Formula	Space group	Method	Mean interband ε2 from 800 to 2500 nm
tetragonal calcium nickel germanide (CaNi2Ge2)	I4/mmm, #139	r2SCAN	21